Calculated properties

When a sheet of Ti4N4Cl3Br (Fmm2) (1 layer) is calculated with PET-OMat-S+D3(BJ) (machine-learned potential), the heat of formation is -1.6 eV atom⁻¹.

We ran DFT (PBE) on Zr2Nb3N5 (C2/m) and found that its heat of formation is -1.3 eV atom⁻¹.

When InSn3 (Fm-3m) is calculated with PET-MAD-S 1.6 (machine-learned potential), the heat of formation is 0.2 eV atom⁻¹.

We ran r2SCAN+rVV10 on PtS2 (P-3m1) (remark: doubtful: it includes the strain energy of another functional's geometry) and found that its heat of formation is -0.5 eV atom⁻¹. Measurements on PtS2 (P-3m1) find a formation enthalpy of -108.8 kJ/mol, or -0.3759 eV/atom.

We ran DFT-LDA on AlGaYN3 (Cm) and found that its heat of formation is -1.4 eV atom⁻¹.

When α-AgF2 (Pbca) is calculated with r2SCAN+D3(BJ), the heat of formation is -1.3 eV atom⁻¹. As measured, AgF2 (Pbca) has a formation enthalpy of -354 kJ/mol, or -1.22 eV/atom (298.15 K).

When Sc2LuYO6 (R3) is calculated with LAK (remark: doubtful: it includes the strain energy of another functional's geometry), the heat of formation is -3.8 eV atom⁻¹.

We ran rev-vdW-DF2 on Ni2CeB2C (I4/mmm) (remark: doubtful: it includes the strain energy of another functional's geometry) and found that its heat of formation is -0.5 eV atom⁻¹.

When BaZn2As2 (Pnma) is calculated with DFT-LDA, the heat of formation is -0.7 eV atom⁻¹.

We ran PET-OMat-S (machine-learned potential) on Hf3CN2 (P21/m) and found that its heat of formation is -1.6 eV atom⁻¹.

We ran DFT (r2SCAN) on willemite-II Si3N4 (I-43d) and found that its heat of formation is -1.2 eV atom⁻¹. In experiments on Si3N4 (phase not stated), the formation enthalpy is -787.8 kJ/mol (298.15 K).

We ran WC on InScN2 (C2/m) (remark: doubtful: it includes the strain energy of another functional's geometry) and found that its heat of formation is -1.1 eV atom⁻¹.

We ran DFT-LDA on SiGe3N4O2 (P1) and found that its heat of formation is -1.1 eV atom⁻¹.

We ran PBE+D3(BJ) on matlockite-type BiOCl and found that its heat of formation is -1.4 eV atom⁻¹. In the lab, it shows a formation enthalpy of -87.7 kcal/mol, or -1.27 eV/atom (298 K).

When AlScN2 (I41/amd) is calculated with PET-OMat-S (machine-learned potential), the heat of formation is -1.5 eV atom⁻¹.

We ran DFT-LDA on Sn3C2Ge (P3m1) (remark: doubtful: it includes the strain energy of another functional's geometry) and found that its heat of formation is 0.8 eV atom⁻¹.

When TaHfSe4 (P2/m) is calculated with PBE+D3(BJ), the heat of formation is -1.0 eV atom⁻¹.

We ran DFT (PBE) on Ga2ScAlO6 (Cm) and found that its heat of formation is -2.5 eV atom⁻¹.

When MoPBr (R3m) is calculated with DFT-LDA (remark: doubtful: it includes the strain energy of another functional's geometry), the heat of formation is -0.4 eV atom⁻¹.

We ran r2SCAN+D4 on Al4In2P3As3 (Cm) (remark: doubtful: it includes the strain energy of another functional's geometry) and found that its heat of formation is -0.6 eV atom⁻¹.

We ran SevenNet-l3i5 (machine-learned potential) on GaIn2YN4 (Cm) and found that its heat of formation is -0.4 eV atom⁻¹.

We ran DFT (PBE) on Ti5NiBPb2 (Amm2) (remark: doubtful: it includes the strain energy of another functional's geometry) and found that its heat of formation is -0.1 eV atom⁻¹.

When MoTaN2 (P-3m1) is calculated with DFT (PBEsol), the heat of formation is -0.9 eV atom⁻¹.

We ran MACE-MPA-0 (machine-learned potential) on CsKSnCl6 (F-43m) and found that its heat of formation is -1.6 eV atom⁻¹.